Simulation summary

We ran ωB97M-V//ωB97X-D3(BJ) on gaseous Hf(MeCp)Me(OMe) (name: methoxo(methyl)(methylcyclopentadienyl)hafnium) (remark: more diffuse functions might bind the anion more) and found that its Hf 5d share of the extra electron's orbital in the relaxed anion is 54 %, its Hf 6s share of the extra electron's orbital in the relaxed anion is 25 %, its C 2p share of the extra electron's orbital in the relaxed anion is 12 %, its share of the extra electron's orbital in the relaxed anion that lies outside the free atoms' occupied shells is 7 % and its root-mean-square radius of the extra electron's orbital in the relaxed anion is 2.4 Å.
When gaseous Hf(NMe2)2(OEt) (name: bis(dimethylamido)(ethoxo)hafnium) is calculated with ωB97M-V//ωB97X-D3(BJ), the Hf 5d share of the extra electron's orbital in the relaxed anion is 44 %, the Hf 6s share of the extra electron's orbital in the relaxed anion is 42 %, the share of the extra electron's orbital in the relaxed anion that lies outside the free atoms' occupied shells is 8 % and the root-mean-square radius of the extra electron's orbital in the relaxed anion is 2.4 Å.